DFT results

HSE06 ΔSCF on r2SCAN+rVV10 geometries gives a Cl atom (bonded to Al; accepting an H bond from O) of intact adsorbed AlMe2Cl on 4H-SiC(0001), with one OH on each top Si atom (coverage 1.02 per nm²) (remark: not checked against measurements; an idealized termination) a core-level Cl 2p3/2 binding-energy shift (relative to Cl bonded to Al in gaseous AlMe2Cl) of -2.13 eV.

RPBE//rev-vdW-DF2 predicts that the reaction SiI3* → SiI2* + I* on Si-terminated CoSi2(111) has an Ea from the adsorbed reactant of 0.10 eV.

rev-vdW-DF2 predicts that SiF2(a) → SiF(a) + F(a) on the Mo(110) surface with a preadsorbed silicon density of 14.3 atoms/nm² (1.12 nm² cell) (remark: this method missed its lab check on clean surfaces' barriers; the saddle has no imaginary mode on a rigid slab) has an Ea from the adsorbed reactant of 0.76 eV, an activation energy of the reverse reaction from the separately adsorbed products of 0.67 eV, a transition-state level on the energy profile, with the gas-phase reactant as zero of -0.89 eV and a change in apparent activation energy relative to the clean surface, both measured from the gas phase of 1.21 eV.

rev-vdW-DF2 predicts that an adatom of H on free-standing monolayer 1T-ZrSe2 (remark: depends on the cell's size; not checked against measurements) has a binding energy of the free neutral atom to the sheet (positive if bound) of 1.64 eV.

CCSD(T)//ωB97X-D3(BJ) gives the gas-phase DEA pathway of Mo(CO)2(NO) with Mo(CO)(NO)⁻ as the ionic fragment and CO as the neutral fragment (remark: not checked against measurements; some of this molecule's thresholds have a large triples correction; spin-contaminated) a 0 K thermochemical limit for the reaction of 0.06 eV.

ωB97X-D3(BJ) gives gaseous Hf(SiH3)Cl3⁻ (doublet, anion of: trichloro(silyl)hafnium) a charge on the Hf atom from Hirshfeld population analysis (HPA) of 0.32 e, a net charge on the silyl ligand from Hirshfeld analysis of -0.39 e, a minimum Hirshfeld atomic charge q(Cl) of -0.33 e, a Hirshfeld charge of the most positive chlorine atom of -0.30 e, a Hirshfeld spin density on Hf of 0.79 and a Hirshfeld spin on the silyl ligand of 0.10.

PBE0-D3(BJ)//ωB97X-D3(BJ) gives Cl⁻ formation from gaseous WCl4 by electron-induced ion-pair dissociation, leaving WCl3⁺ (remark: not checked against measurements; a ground state's spin is unsure) a 0 K thermochemical limit for the reaction of 8.55 eV.

r2SCAN + harmonic transition-state theory gives H migration by the interstitial mechanism in Ni2Al3 (P-3m1) (no tunneling, in the slowest direction, nearly isotropic) (remark: not checked against measurements) a log₁₀[D(100 °C)/(m² s⁻¹)] of -14.5, a log₁₀[D(400 °C)/(m² s⁻¹)] of -10.7, a log₁₀[D(800 °C)/(m² s⁻¹)] of -8.9, an activation energy for diffusion from the Arrhenius slope at 400 °C of 0.62 eV and a common logarithm of the diffusion frequency factor D₀ in m²/s at 400 °C of -6.0.

r2SCAN-D4/SMD//B3LYP-D4 predicts that the solution-phase oxidation by ClO⁻ of the Ge–Si linkage in Ge(SiH3)(OH)2–SiH3 (a cluster mimicking SiGe, with water as solvent) (3 further explicit waters, etchant at 1 mol/L, multistep oxidation) (remark: this method missed its lab check; ωB97M-V's barriers for Ge and SiGe are far above those from measured etch rates) has a Gibbs free energy barrier at 25 °C (largest rise from the reactants or any preceding minimum) of 32.9 kJ mol⁻¹ and a lg(k/s⁻¹) per bond from Eyring theory at 25 °C and c(etchant) = 1 mol/L of 7.0.

r²SCAN gives Cl on O's site next to a vacancy of Zr in monoclinic ZrO2 (P21/c) (charge -3, on the O site with 3 Zr at 2.05 to 2.16 Å) (remark: such values missed their lab check, which had only other elements) an initial-state Zr 3d core-level shift ΔEB with respect to the perfect crystal for the atom at 3.0 Å from the defect centre of -0.39 eV, a Zr 3d binding energy shift from the defect-free crystal in the initial-state approximation, for one atom 3.2 Å from the defect centre (lower value of 2 site types at this distance) of -0.82 eV, an initial-state Zr 3d core-level binding energy shift relative to the pristine crystal for an atom 3.2 Å from the defect center (higher value of 2 inequivalent site types at that distance) of -0.57 eV, an initial-state Zr 3d core-level shift ΔEB with respect to the perfect crystal for the atom at 3.3 Å from the defect centre of -0.29 eV and an initial-state Zr 3d core-level shift ΔEB with respect to the perfect crystal for the atom at 4.1 Å from the defect centre of -0.88 eV.

optB88-vdW//rev-vdW-DF2 gives the reaction Al(hfac)Cl2* → Al(hfac)Cl* + Cl* on Al-terminated θ-CuAl2(001) (hfac: hexafluoroacetylacetonate) (remark: this method puts whole depositions too far uphill) a ΔEr (each adsorbed species calculated separately) of -0.17 eV.

LC-ωPBE-D3(BJ)/SMD//B3LYP-D4 predicts that the hydrolytic cleavage in water of the silicon–bromine bond on a halogen-etched silicon surface modeled as a SiH2(SiH3)–Br cluster (3 further explicit waters, in pure water, associative path) (remark: this method missed its lab check; in ωB97M-V/SMD it lies below a neighboring minimum, so is no barrier from that side) has a Gibbs energy of the Si–Br cleavage/H-transfer transition state TS2 at 25 °C relative to the reactants at infinite separation of 8.0 kJ mol⁻¹.